Relaxed structures from a DFT study of the gas-phase ligand exchange TaHI4 + BH3 → TaH2I3 + BH2I

They can include metastable forms and fragments. Learned potentials proposed many of the starting structures.

The reactants' complex (1 B, 4 H, 4 I and 1 Ta atoms, singlet), relaxed in ωB97X-D3(BJ):
10
pbc="F F F"
Ta 0.65 -0.354 -0.046
H -0.58 0.664 1.145
I 0.291 -0.97 -2.592
I -0.005 -2.097 1.833
I 2.035 1.806 0.591
I 2.984 -1.628 -0.215
B -1.278 0.697 0.092
H -0.452 1.147 -0.751
H -2.318 1.263 0.165
H -1.326 -0.526 -0.223

An intermediate (1 B, 4 H, 4 I and 1 Ta atoms, singlet), relaxed in ωB97X-D3(BJ):
10
pbc="F F F"
Ta 0.798 -0.028 -0.138
H 0.89 -0.386 1.55
I 1.013 -1.402 -2.394
I -1.1 -2.039 0.557
I 0.924 2.541 -0.62
I 3.356 -0.312 0.393
B -1.507 0.135 0.193
H -1.115 0.322 -0.97
H -2.601 0.516 0.445
H -0.66 0.652 0.983
